First-principles data

GFN1-xTB (tight binding) predicts that As substituting for C in CSi3 (R3m) (1 in 7) has a density of states within about 0.4 eV of the Fermi level of 0.151 states/eV per atom.
PBE+D3(BJ) gives MgGeO<sub>2</sub> (P2<sub>1</sub>/m, monoclinic) (remark: doubtful) a mean electron effective mass of 0.83 m_e.
PBEsol predicts that the (110) face of rock salt TiN (film 5.9 angstroms in thickness) has a mean distance to the nearest neighbour of 2.002 Å, a distance between the film's outermost nuclei of 4.404 Å and a shortest distance between two atoms of 1.966 Å.
PBEsol predicts that the (010) face of yttrium niobium oxide YNbO<sub>4</sub> (P2/c, monoclinic) (film 10.8 angstroms in thickness) has a surface energy of 1.4 J/m2.
PBEsol predicts that the hafnium titanium carbide HfTiC<sub>2</sub> (P4/mmm, tetragonal) has a volume of 11 Å³/atom.
PBEsol+D3(BJ) gives Sn2S3Se (Cm) (remark: doubtful: it includes the strain energy of another functional's geometry) a formation energy of -0.5 eV/atom.
PBE gives the (100) face of beta-NaFeO2-type MgSiN<sub>2</sub> (film 13.3 angstroms in thickness) an ionization energy of 4.8 eV.
revPBE gives Bi<sub>Te</sub> in manganese telluride MnTe<sub>2</sub> (Pa-3, cubic) (doped with 12.5% bismuth) a density of states within about 0.4 eV of the Fermi level of 0.620 states/eV per atom, a spin polarisation near the Fermi level of -13.29 %, a net spin moment of the cell of 13.46 μB and a largest spin moment on one atom of 3.534 μB.